DFT results

Calculations on a Si atom (bonded to 4 C at 1.81 to 1.90 Å; bonded to the added C; 5.8 Å into the 4H-SiC from the interface at the Si face (0001) of 4H-SiC) at interstitial C (charge -2; 6.6 Å into the 4H-SiC from the interface at the Si face (0001) of 4H-SiC) in a stack of SiO2/4H-SiC (polar faces) with HSE06 ΔSCF (remark: atoms' shifts narrowly missed their lab check; one small model of the interface; the frozen core made Si's shifts 12% too large in test molecules) yield a core-level Si 2p binding-energy shift (relative to the mean line inside the 4H-SiC without the defect) of -1.11 eV.

Calculations on a Si atom (bonded to 3 O at 1.60 to 1.62 Å and 1 Br at 2.20 Å; bonded to the added Br; 3.2 Å into the amorphous SiO2 from the interface) at a Si dangling bond (backed by three O) with added Br (charge 0; 2.9 Å into the amorphous SiO2 from the interface) in a stack of SiO2 on Si(001) with HSE06 ΔSCF (remark: atoms' shifts narrowly missed their lab check; one small model of the interface; the frozen core made Si's shifts 12% too large in test molecules) yield a core-level Si 2p binding-energy shift (relative to the same atom without the defect) of 0.76 eV.

With r2SCAN ΔSCF, we obtain for Ti_Hf–Vac_O in zircon-type HfO4Si (charge 0, atom: Si with 3 O at 1.65 to 1.68 Å, 1.4 Å from the defect) (remark: such values missed their lab check; the frozen core may make Si's shifts 10 to 20% too large) a core-level Si 2p binding-energy shift (relative to the perfect crystal) of -1.18 eV, an initial-state part of the Si 2p shift (relative to the perfect crystal) of -0.29 eV and a final-state (screening) part of the Si 2p shift (relative to the perfect crystal) of -0.89 eV.

Calculations on a Si atom (bonded to 3 O at 1.62 to 1.64 Å and 1 Si at 2.46 Å; 1.4 Å from the defect's centre; 3.1 Å into the amorphous SiO2 from the interface) at an O vacancy (charge 0; 1.8 Å into the amorphous SiO2 from the interface) in a stack of SiO2 on Si0.75Ge0.25(001) strained to Si with HSE06 ΔSCF (remark: atoms' shifts narrowly missed their lab check; one small model of the interface; the alloy is an ordered stand-in; the frozen core made Si's shifts 12% too large in test molecules) yield a core-level Si 2p binding-energy shift (relative to the same atom without the defect) of -0.94 eV.

Calculations on a Si atom (bonded to 3 Si at 2.31 to 2.33 Å and 1 Sb at 2.54 Å; bonded to the added Sb; 2.1 Å into the Si from the Si/SiO2 interface at the channel's upper face) at a Si dangling bond (backed by two Si and one O) with Sb in place of the Si (charge 0; 0.3 Å into the Si from the Si/SiO2 interface at the channel's upper face) in a stack of HfO2/SiO2 bilayer on (001) silicon with PBEsol ΔSCF on HSE06 geometries (remark: atoms' shifts narrowly missed their lab check; one small model of the interface; the frozen core made Si's shifts 12% too large in test molecules) yield a core-level Si 2p binding-energy shift (relative to the same atom without the defect) of 0.08 eV, an initial-state part of the Si 2p shift (relative to the same atom without the defect) of 0.18 eV and a final-state (screening) part of the Si 2p shift (relative to the same atom without the defect) of -0.10 eV.

With HSE06 ΔSCF, we obtain for a Si atom (bonded to 1 O at 1.67 Å, 1 Si at 2.38 Å and 1 Ge at 2.43 Å; 1.4 Å from the defect's centre; 0.6 Å into the Si0.5Ge0.5 from the interface) at an O vacancy (charge 0; 0.2 Å into the Si0.5Ge0.5 from the interface) in a stack of SiO2 on Si0.5Ge0.5(001) pseudomorphic to Si (remark: atoms' shifts narrowly missed their lab check; one small model of the interface; the alloy is an ordered stand-in; the frozen core made Si's shifts 12% too large in test molecules) a core-level Si 2p binding-energy shift (relative to the mean line inside the Si0.5Ge0.5 without the defect) of 1.35 eV.